DFT results

formula & space group & theory & cell volume per atom [Å³/atom] \\
\hline
InGaSb$_{2}$ & P3m1 & LDA & 30.7 \\
Ca6HfS8 & Fm-3m & PBEsol & 23.3 \\